Simulation summary

Task: estimate the r²SCAN result for Ge2Si3C5 (P1).
Answer: density of states within about 0.4 eV of the Fermi energy 0.115 states/eV per atom

Task: estimate the GGA-PBEsol result for a substitutional indium impurity at the zinc site in yttrium zinc germanide (YZnGe) (P63/mmc) (25% In-doped).
Answer: density of states within about 0.4 eV of the Fermi energy 0.321 states/eV per atom

Q: What does rVV10 give for vanadium selenide (V2Se3) (C2/m)?
A: The density of states within about 0.4 eV of the Fermi energy is 0.581 states/eV per atom.

Task: estimate the DFT-LDA result for a neutral nitrogen self-interstitial in yttrium gallium nitride (Y4GaN3) (P63/mmc) (calculated in a cell of 48 atoms).
Answer: density of states within about 0.4 eV of the Fermi energy 0.288 states/eV per atom

Q: What does TM give for scandium bismuth antimonide (Sc8BiSb5) (I-4)?
A: The density of states within about 0.4 eV of the Fermi energy is 0.958 states/eV per atom.

Task: estimate the vdW-DF3-opt2 result for neutral interstitial hydrogen in intermetallic Zr6RhAl2 (P-62m) (calculated in a cell of 27 atoms).
Answer: density of states within about 0.4 eV of the Fermi energy 0.978 states/eV per atom

Task: estimate the DFT-LDA result for a neutral manganese-on-titanium antisite in intermetallic TiMoMn4 (F-43m) (calculated in a cell of 24 atoms) (remark: doubtful).
Answer: density of states within about 0.4 eV of the Fermi energy 1.384 states/eV per atom, spin polarization around the Fermi energy 7.72 %, net magnetic moment of the simulation cell (spin only) 1.053 μB and highest spin moment of any atom 3.074 μB

Q: What does HSE give for a neutral indium-on-niobium antisite in intermetallic Mg2NbRh4In (P4/mmm) (calculated in a cell of 32 atoms)?
A: The density of states within about 0.4 eV of the Fermi energy is 0.182 states/eV per atom.

Q: What does BEEF-vdW give for Ru3PtNi3Ge4 (P3m1)?
A: The density of states within about 0.4 eV of the Fermi energy is 0.734 states/eV per atom.

Task: estimate the r2SCAN+SOC result for intermetallic MoW6Al (C2/m).
Answer: density of states within about 0.4 eV of the Fermi energy 0.500 states/eV per atom

Q: What does OFR2 give for scandium copper silicide (Sc3Cu4Si4) (C2/m)?
A: The density of states within about 0.4 eV of the Fermi energy is 0.254 states/eV per atom.

Q: What does GGA-PBEsol give for Au substituting for Ag in Ni4AgIn (F-43m) (1 in 4) (remark: not the ground state; doubtful)?
A: The density of states within about 0.4 eV of the Fermi energy is 1.052 states/eV per atom.

Q: What does r²SCAN give for intermetallic CoZn8 (P-62m)?
A: The density of states within about 0.4 eV of the Fermi energy is 0.332 states/eV per atom, the spin polarization around the Fermi energy is -30.23 % and the highest spin moment of any atom is 1.383 μB.

Task: estimate the HSE result for a neutral N interstitial in WRu2Ni (P4/mmm) (32-atom cell).
Answer: density of states within about 0.4 eV of the Fermi energy 0.442 states/eV per atom

Q: What does GGA-PBEsol give for a substitutional calcium impurity at the barium site in Ba2N2At (P-1) (on 1 of 12 sublattice sites)?
A: The density of states within about 0.4 eV of the Fermi energy is 0.402 states/eV per atom.

Task: estimate the GGA-PBEsol result for a substitutional gold impurity at the copper site in intermetallic MgCu4In (F-43m) (on 1 of 16 sublattice sites).
Answer: density of states within about 0.4 eV of the Fermi energy 0.392 states/eV per atom

Q: What does r²SCAN give for a neutral rhodium-site vacancy in intermetallic TaRhNi4 (F-43m) (calculated in a cell of 24 atoms)?
A: The density of states within about 0.4 eV of the Fermi energy is 1.014 states/eV per atom.

Q: What does r²SCAN give for a substitutional hafnium impurity at the titanium site in titanium tantalum aluminum carbide (TiTa5Al2C4) (P3m1) (on 1 of 4 sublattice sites)?
A: The density of states within about 0.4 eV of the Fermi energy is 0.273 states/eV per atom.

Q: What does r2SCAN+SOC give for a neutral tin-site vacancy (next to 3 Ge and 1 Sn) in Sn2GeSi (Cm) (calculated in a cell of 24 atoms)?
A: The density of states within about 0.4 eV of the Fermi energy is 0.178 states/eV per atom.

Task: estimate the SOGGA result for a neutral sulfur self-interstitial in niobium tungsten molybdenum sulfide (NbWMoS6) (P3m1) (calculated in a cell of 36 atoms) (remark: doubtful: the cell, or its vacuum, may be too small for this result).
Answer: density of states within about 0.4 eV of the Fermi energy 0.307 states/eV per atom

Task: estimate the r²SCAN result for a neutral zinc-site vacancy (site 2 of 2) in intermetallic MgIr4Zn2Ga (P4/mmm) (calculated in a cell of 32 atoms).
Answer: density of states within about 0.4 eV of the Fermi energy 0.673 states/eV per atom

Q: What does GGA-PBEsol give for cadmium mercury arsenide (Cd3HgAs8) (C222)?
A: The density of states within about 0.4 eV of the Fermi energy is 0.104 states/eV per atom and the ΔH_mix relative to CdAs2 (I4122) and HgAs2 (I4122) is 3.137 meV per atom.

Q: What does r2SCAN-L give for intermetallic ZrIrNi (P21/m)?
A: The density of states within about 0.4 eV of the Fermi energy is 0.768 states/eV per atom.

Q: What does BEEF-vdW give for Cd substituting for Ga in Ba2Au6ZnGa (R-3m) (1 in 4)?
A: The density of states within about 0.4 eV of the Fermi energy is 0.399 states/eV per atom.

Q: What does MVS give for a substitutional iron impurity at the manganese site in yttrium copper manganese telluride (YCuMnTe3) (Cmcm) (on 1 of 6 sublattice sites)?
A: The density of states within about 0.4 eV of the Fermi energy is 0.105 states/eV per atom, the spin polarization around the Fermi energy is -40.77 %, the net magnetic moment of the simulation cell (spin only) is 29 μB and the highest spin moment of any atom is 4.364 μB.

Task: estimate the rev-vdW-DF2 result for neutral interstitial lithium in Ga6N3P2As (Pm) (calculated in a cell of 24 atoms).
Answer: density of states within about 0.4 eV of the Fermi energy 0.123 states/eV per atom

Task: estimate the GGA-PBEsol result for Ba2MgAu6Si (R-3m).
Answer: density of states within about 0.4 eV of the Fermi energy 0.409 states/eV per atom

Q: What does r²SCAN give for intermetallic CuAuSn (I4/mmm)?
A: The density of states within about 0.4 eV of the Fermi energy is 0.286 states/eV per atom.

Task: estimate the r²SCAN result for a substitutional lutetium impurity at the scandium site in intermetallic ScPd5Al4 (P4/mmm) (on 1 of 4 sublattice sites).
Answer: density of states within about 0.4 eV of the Fermi energy 0.403 states/eV per atom

Q: What does r²SCAN give for a neutral B interstitial in Ba4ScNb3O12 (Im-3m) (40-atom cell)?
A: The density of states within about 0.4 eV of the Fermi energy is 0.198 states/eV per atom.

Q: What does GGA-PBEsol give for intermetallic Pd3In (Fmmm)?
A: The density of states within about 0.4 eV of the Fermi energy is 0.587 states/eV per atom, the arithmetic mean of the Voigt and Reuss shear moduli is 54.42 GPa, the modulus of elasticity (Hill average) is 147.8 GPa, the Hill-averaged Poisson ratio is 0.358, the longitudinal wave speed c_L in a polycrystal is 4.622 km/s and the speed of sound (shear waves, polycrystal) is 2.175 km/s.

Task: estimate the MS-B86bl result for Nb4BC7 (P-6m2).
Answer: density of states within about 0.4 eV of the Fermi energy 0.347 states/eV per atom